cadmoselite (CdSe), (11-20) slab, film 10.8 angstroms in thickness by PET-OMAD-S (machine-learned potential) → surface formation energy 0.30 J/m²